Task: estimate the rev-vdW-DF2 result for a cluster of 2 copper atoms on the (100) face of silicon (2×1 reconstruction), with one NH2 and one H coadsorbed on every dimer and all NH2 lined up on one side of the row (unreacted adsorbed state) (remark: the same calculation in r2SCAN+rVV10 missed its lab check; may include a change of the surface itself; an atom lies within the surface; a much lower form may have been missed; rests on an intact structure that is metastable against reacting with the surface; the heaped form may be barely stable, or a saddle).
Answer: energy of the heaped or upright form less the flat-lying form 1.08 eV

Task: estimate the HSE06+D3(BJ)//r²SCAN+rVV10 result for a 4-atom Cu cluster on hydroxylated monoclinic HfO2(-111), with 2.3 terminal OH and 2.3 bridging OH per nm² (unreacted adsorbed state) (remark: the same calculation in r2SCAN+rVV10 missed its lab check).
Answer: energy of the heaped or upright form less the flat-lying form 0.77 eV

Task: estimate the r²SCAN+rVV10 result for a 2-atom Ag cluster on TiN(111) terminated by a complete O layer at the positions of the next N layer (unreacted adsorbed state) (remark: this method missed its lab check; an idealized termination).
Answer: energy of the heaped or upright form less the flat-lying form 0.25 eV

Q: What does rev-vdW-DF2 give for 3-atom Cu cluster on a free-standing MoS2 monolayer with 1/16 of the top-layer S atoms removed (unreacted adsorbed state) (remark: the same calculation in r2SCAN+rVV10 missed its lab check)?
A: The energy of the heaped or upright form less the flat-lying form is -0.06 eV.

Task: estimate the rev-vdW-DF2 result for monolayer MoTe2 with an adsorbed Cu_3 cluster (unreacted adsorbed state) (remark: the same calculation in r2SCAN+rVV10 missed its lab check).
Answer: energy of the heaped or upright form less the flat-lying form -0.28 eV

Q: What does RPBE give for a 6-atom Ir cluster on bare RuAl(110) (unreacted with the surface) (remark: the same calculation in r2SCAN+rVV10 missed its lab check; a larger cell may hold a lower, longer shape)?
A: The energy of the heaped or upright form less the flat-lying form is 1.15 eV.

Task: estimate the r²SCAN+rVV10 result for a 4-atom Co cluster on Ru(0001), with a quarter layer of O in hcp hollows (2×2) (unreacted with the surface) (remark: this method missed its lab check; a larger cell may hold a lower, longer shape; rests on an intact structure that is metastable against reacting with the surface; the slab's magnetism may be an artefact).
Answer: energy of the heaped or upright form less the flat-lying form 0.66 eV

Task: estimate the r²SCAN+rVV10 result for a 5-atom Rh nanocluster on the clean (10-10) face of wurtzite-type ZnO (unreacted adsorbed state) (remark: this method missed its lab check; the flat form isn't level).
Answer: energy of the heaped or upright form less the flat-lying form -0.02 eV

Q: What does r²SCAN+rVV10 give for a cluster of 6 copper atoms on the tungsten (110) surface with half a monolayer of oxygen ordered (2×1) in threefold hollow sites (unreacted adsorbed state) (remark: this method missed its lab check; a larger cell may hold a lower, longer shape; rests on an intact structure that is metastable against reacting with the surface)?
A: The energy of the heaped or upright form less the flat-lying form is 0.01 eV.

Task: estimate the GGA-PBEsol result for aluminum cluster containing 5 atoms, supported on titanium(0001) (unreacted adsorbed state) (remark: the same calculation in r2SCAN+rVV10 missed its lab check; a larger cell may hold a lower, longer shape; the program warned about an electronic state; the slab's magnetism may be an artefact).
Answer: energy of the heaped or upright form less the flat-lying form 1.37 eV

Task: estimate the rev-vdW-DF2 result for a supported Rh_3 cluster on bare MgO(100) (unreacted adsorbed state) (remark: the same calculation in r2SCAN+rVV10 missed its lab check).
Answer: energy of the heaped or upright form less the flat-lying form -0.52 eV

Task: estimate the RPBE result for 6-atom Pt nucleus on Pt(111) (homoepitaxy) (unreacted adsorbed state) (remark: the same calculation in r2SCAN+rVV10 missed its lab check; a larger cell may hold a lower, longer shape).
Answer: energy of the heaped or upright form less the flat-lying form 0.59 eV

Q: What does r²SCAN+rVV10 give for a 4-atom Au cluster on α-cristobalite SiO2(101) with 4.9 F per nm² (unreacted with the surface) (remark: this method missed its lab check; the flat form isn't level)?
A: The energy of the heaped or upright form less the flat-lying form is -0.09 eV.

Q: What does GGA-PBEsol give for Mo_5 cluster on the clean α-Al2O3(0001) surface (unreacted adsorbed state) (remark: the same calculation in r2SCAN+rVV10 missed its lab check; the program warned about an electronic state; the flat form isn't level)?
A: The energy of the heaped or upright form less the flat-lying form is -0.47 eV.

Q: What does r²SCAN+rVV10 give for a 4-atom W cluster on bare WC(0001), ending in W (unreacted adsorbed state) (remark: this method missed its lab check; the program warned about an electronic state)?
A: The energy of the heaped or upright form less the flat-lying form is 1.69 eV.

Task: estimate the HSE06+D3(BJ)//r²SCAN+rVV10 result for a 6-atom Rh nanocluster on β-Si3N4(10-10) whose surface holds 4.5 NH2 and 4.5 NH per nm² (unreacted adsorbed state) (remark: the same calculation in r2SCAN+rVV10 missed its lab check; an atom lies within the surface; a lower flat form between the capping groups may have been missed).
Answer: energy of the heaped or upright form less the flat-lying form -2.57 eV

Task: estimate the r²SCAN+rVV10 result for Ir_6 cluster on the clean α-MoO3(010) surface (unreacted adsorbed state) (remark: this method missed its lab check; the flat form isn't level).
Answer: energy of the heaped or upright form less the flat-lying form -0.09 eV

Task: estimate the r²SCAN+rVV10 in VASP result for monolayer MoSe2 with an adsorbed W_4 cluster (unreacted adsorbed state) (remark: this method missed its lab check; rests on an intact structure that is metastable against reacting with the surface).
Answer: energy of the heaped or upright form less the flat-lying form -0.98 eV

Q: What does RPBE give for a supported Au_2 cluster on bare TiC(100) (unreacted adsorbed state) (remark: the same calculation in r2SCAN+rVV10 missed its lab check)?
A: The energy of the heaped or upright form less the flat-lying form is -0.37 eV.

Task: estimate the HSE06+D3(BJ)//r²SCAN+rVV10 result for a 6-atom Pt cluster on bare GaN(10-10) (unreacted with the surface) (remark: the same calculation in r2SCAN+rVV10 missed its lab check; a larger cell may hold a lower, longer shape).
Answer: energy of the heaped or upright form less the flat-lying form -0.23 eV

Task: estimate the r²SCAN+rVV10 result for a 4-atom Al cluster on Cu(111) (unreacted with the surface) (remark: this method missed its lab check; a larger cell may hold a lower, longer shape).
Answer: energy of the heaped or upright form less the flat-lying form 0.71 eV

Task: estimate the r²SCAN+rVV10 result for a supported Ta_5 cluster on bare TaC(100) (unreacted adsorbed state) (remark: this method missed its lab check).
Answer: energy of the heaped or upright form less the flat-lying form -0.04 eV

Task: estimate the r²SCAN+rVV10 result for Bi4 cluster adsorbed on the bare (100) surface of distorted cubic TaN (unreacted adsorbed state) (remark: this method missed its lab check; the slab's magnetism may be an artefact; a soft, vacancy-free slab, unlike the real crystal).
Answer: energy of the heaped or upright form less the flat-lying form 1.05 eV

Task: estimate the GGA-PBEsol result for a 4-atom Au cluster on monolayer WSe2 (unreacted with the surface) (remark: the same calculation in r2SCAN+rVV10 missed its lab check).
Answer: energy of the heaped or upright form less the flat-lying form -0.91 eV